formula & space group & case & functional & magnetic moment [μB/atom] \\
\hline
CaCo$_{5}$ & P6/mmm & +2.4% shear, axes [11$\bar{2}$0] and [1$\bar{1}$00] & DFT (PBEsol) & 1.29 \\